Simulation summary

Crystal, Space group, Case, Method, Result
WC, P-6m2, "vacancy-mediated migration of Os, substituting for W, as a complex with a vacant W site", r2SCAN, Bader charge of Os (at the transition state) 0.64 e; magnetic moment of Os (at the transition state) 0 μB; relaxation volume (at the transition state) -0.9 Å³; shortest Os-C distance (at the transition state) 2.13 Å
WN, Pm-3m, Os hopping between interstitial positions, r2SCAN, Bader charge of Os (at the transition state) 0.57 e; magnetic moment of Os (at the transition state) 0 μB; relaxation volume (at the transition state) 13.2 Å³; shortest Os-N distance (at the transition state) 2.09 Å; shortest Os-W distance (at the transition state) 2.67 Å